First-principles data

1. Mo₃Cr₄ (space group C2/m), biaxial ε_∥ = +1.5%, (001) plane: DFT-PBEsol D(E) averaged from about 0.2 eV below to about 0.2 eV above E_F 0.772 states/eV per atom, energy relative to the unstrained structure 7.943 meV atom⁻¹, half-trace of the in-plane stress tensor (compression negative) 6.764 GPa
2. L12 TiIr3 (space group Pm-3m), at 8 GPa: MS-B86bl D(E) averaged from about 0.2 eV below to about 0.2 eV above E_F 0.635 states/eV per atom, Fermi velocity averaged over the Fermi surface 5.003 10⁵ m/s
3. Co₂CrB₄ (space group Immm): DFT (r2SCAN) D(E) averaged from about 0.2 eV below to about 0.2 eV above E_F 0.380 states/eV per atom, G_VRH 192.4 GPa, polycrystalline Young's modulus (Hill) 480.0 GPa, ν (Hill average) 0.248, polycrystalline P-wave velocity 9.231 km/s, isotropic aggregate V_S 5.346 km/s
4. Sn₄CuPd₂Ni (space group C2/m), +2.4% axial strain along [001] at fixed cross-section: DFT-PBEsol D(E) averaged from about 0.2 eV below to about 0.2 eV above E_F 0.478 states/eV per atom, energy relative to the unstrained structure 4.695 meV atom⁻¹, uniaxial stress (+ tensile, − compressive) 3.255 GPa
5. neptunium (space group P4/nmm): v2-sregTM D(E) averaged from about 0.2 eV below to about 0.2 eV above E_F 1.994 states/eV per atom
6. Cu₃Mo (space group Pmmn): DFT-PBEsol D(E) averaged from about 0.2 eV below to about 0.2 eV above E_F 0.874 states/eV per atom
7. Ir₂FeHf₃ (space group P4/mmm), fixed Hf₃FeCo₂ cell: MS0 D(E) averaged from about 0.2 eV below to about 0.2 eV above E_F 0.697 states/eV per atom, spin polarization around the Fermi energy 21.60 %, max. atomic spin moment m_s 1.213 Bohr magnetons
8. Zn₆FePtBa₂ (space group Fm-3m), at 4 GPa: MGGAC D(E) averaged from about 0.2 eV below to about 0.2 eV above E_F 0.460 states/eV per atom
9. TiIn₂KCl₆ (space group R3), -1% uniaxial strain parallel to [1-100]: DFT-PBEsol D(E) averaged from about 0.2 eV below to about 0.2 eV above E_F 0.695 states/eV per atom, spin polarization around the Fermi energy 100 %, max. atomic spin moment m_s 0.870 Bohr magnetons
10. OsMn₄Ge (space group Cmmm): DFT (r2SCAN) D(E) averaged from about 0.2 eV below to about 0.2 eV above E_F 0.836 states/eV per atom, spin polarization around the Fermi energy 6.62 %, max. atomic spin moment m_s 2.692 Bohr magnetons
11. zirconium ditelluride (space group R-3m): vdW-DF-cx D(E) averaged from about 0.2 eV below to about 0.2 eV above E_F 0.300 states/eV per atom
12. AlPd₃ (space group Fm-3m): DFT-PBEsol D(E) averaged from about 0.2 eV below to about 0.2 eV above E_F 0.387 states/eV per atom, Fermi velocity averaged over the Fermi surface 6.233 10⁵ m/s, total-energy difference E − E_Pm-3m 37.48 meV atom⁻¹
13. Ag₄YBa (space group F-43m), fixed BaYPt₄ cell: r2SCAN-L D(E) averaged from about 0.2 eV below to about 0.2 eV above E_F 0.784 states/eV per atom
14. Nb₃ScYC₄ (space group Cm), biaxial ε_∥ = +2.4%, (001) plane: DFT (r2SCAN) D(E) averaged from about 0.2 eV below to about 0.2 eV above E_F 0.346 states/eV per atom, energy relative to the unstrained structure 20.37 meV atom⁻¹, half-trace of the in-plane stress tensor (compression negative) 9.557 GPa
15. corundum-type vanadium(III) oxide (space group R-3c), +1% biaxial strain parallel to (11-20), zero out-of-plane strain: MS-B86bl D(E) averaged from about 0.2 eV below to about 0.2 eV above E_F 0.333 states/eV per atom, spin polarization around the Fermi energy 100 %, max. atomic spin moment m_s 1.918 Bohr magnetons [measured: unstrained V2O3 (R-3c): ordered moment = 1.2 μB (for V)]
16. germanium (space group Im-3m): WC D(E) averaged from about 0.2 eV below to about 0.2 eV above E_F 0.491 states/eV per atom, Fermi velocity averaged over the Fermi surface 15.77 10⁵ m/s
17. epsilon-SnCu₃ (space group Pmmn), under +3% shear between [010] and [100]: optPBE-vdW D(E) averaged from about 0.2 eV below to about 0.2 eV above E_F 0.277 states/eV per atom, energy relative to the unstrained structure 2.221 meV atom⁻¹, shearing stress (τ) 1.567 GPa
18. In₂AuNi₂Pd (space group Cmmm): LAK D(E) averaged from about 0.2 eV below to about 0.2 eV above E_F 0.562 states/eV per atom
19. MnGaAl3 (space group Imma), spins alternating (110) planes: DFT (LDA) D(E) averaged from about 0.2 eV below to about 0.2 eV above E_F 0.545 states/eV per atom, max. atomic spin moment m_s 0.009 Bohr magnetons
20. Pd₄LaCa₃ (space group P4/mmm): DFT-PBEsol D(E) averaged from about 0.2 eV below to about 0.2 eV above E_F 0.356 states/eV per atom, G_VRH 25.74 GPa, polycrystalline Young's modulus (Hill) 68.01 GPa, single-crystal elastic constant C11 106.1 GPa, single-crystal elastic constant C12 43.07 GPa, single-crystal elastic constant C13 46.20 GPa
21. Sc2Ti2CdSb (space group I4mm): r2SCAN+SOC D(E) averaged from about 0.2 eV below to about 0.2 eV above E_F 0.841 states/eV per atom, max. atomic spin moment m_s 1.066 Bohr magnetons, max. abs. orbital moment on a single atom 0.013 Bohr magnetons
22. ordered SrPdGe₀.₅Si₀.₅ (space group P4mm): DFT-PBEsol D(E) averaged from about 0.2 eV below to about 0.2 eV above E_F 0.686 states/eV per atom
23. SnCu₂Sc₂ (space group P4/mbm): DFT-PBEsol (remark: doubtful) D(E) averaged from about 0.2 eV below to about 0.2 eV above E_F 0.478 states/eV per atom
24. FeV₂ (space group P-3m1), fixed V₂Ru cell: SOGGA11 D(E) averaged from about 0.2 eV below to about 0.2 eV above E_F 1.390 states/eV per atom, Fermi velocity averaged over the Fermi surface 2.297 10⁵ m/s, max. atomic spin moment m_s 0.001 Bohr magnetons
25. ordered ZrTa₀.₅Nb₀.₅Ge (space group Immm), biaxial ε_∥ = +1.2%, (001) plane: DFT (r2SCAN) (remark: doubtful: the average over energy may be far from the value at the Fermi level itself, and can even change the other way) D(E) averaged from about 0.2 eV below to about 0.2 eV above E_F 0.461 states/eV per atom
26. TiMoSe4 (space group Cmm2), on the lattice of WMoSe4: SCAN+rVV10 D(E) averaged from about 0.2 eV below to about 0.2 eV above E_F 0.492 states/eV per atom
27. Y2WMoSn2C (space group Cm): DFT-PBEsol D(E) averaged from about 0.2 eV below to about 0.2 eV above E_F 0.364 states/eV per atom
28. Ni₅Ge (space group C2/m): vdW-DF2 D(E) averaged from about 0.2 eV below to about 0.2 eV above E_F 1.257 states/eV per atom, spin polarization around the Fermi energy -28.90 %, max. atomic spin moment m_s 0.200 Bohr magnetons
29. Ta2Mo5 (space group R-3m), +2% biaxial strain in the (10-10) plane: AM05 D(E) averaged from about 0.2 eV below to about 0.2 eV above E_F 0.473 states/eV per atom
30. lanthanum cobalt oxide (space group Imma): WC D(E) averaged from about 0.2 eV below to about 0.2 eV above E_F 0.746 states/eV per atom, spin polarization around the Fermi energy -68.89 %, max. atomic spin moment m_s 1.099 Bohr magnetons
31. Cu2NiSn (space group P4/mmm), -1.5% uniaxial strain along [110]: rev-vdW-DF2 D(E) averaged from about 0.2 eV below to about 0.2 eV above E_F 0.431 states/eV per atom, Fermi velocity averaged over the Fermi surface 7.199 10⁵ m/s
32. MnHgH₆ (space group C2/m): SCAN+rVV10 D(E) averaged from about 0.2 eV below to about 0.2 eV above E_F 0.096 states/eV per atom, spin polarization around the Fermi energy -10.09 %, max. atomic spin moment m_s 3.088 Bohr magnetons